Computed values

Compound  Space group  System  Functional  Remark  Result  observed
CsCl-type CsI  Pm-3m  -  r²SCAN  -  G_Hill 7.47 GPa; E_VRH 18.62 GPa; elastic stiffness c11 24.20 GPa; elastic stiffness c12 6.21 GPa; elastic stiffness c44 6.60 GPa  shear modulus = 7.3 GPa (CsCl type), Young's modulus = 18 GPa (cubic, 293 K, polycrystal average from single-crystal data), C11 = 24.46 GPa (CsCl type, single crystal, 298 K, adiabatic), C12 = 6.61 GPa (CsCl type, single crystal, 298 K, adiabatic), C44 = 6.29 GPa (CsCl type, single crystal, 298 K, adiabatic)
Ba2HfZrAu4Ga4  Imm2  -  HSE06  -  DOS near EF (about ±0.4 eV) 0.339 states/eV per atom; mixing energy relative to BaHfAu2Ga2 and BaZrAu2Ga2 in the P-6m2 structure -0.082 meV/atom  -
trigonal In3PSb2  P3m1, no. 156  -  PBEsol  without LO-TO splitting  highest optical phonon frequency at Γ 305 cm⁻¹  -
cubic NbAlBa2O6  Fm-3m, no. 225  under 1.5 GPa pressure  MS2  -  computed energy band gap 3.31 eV  -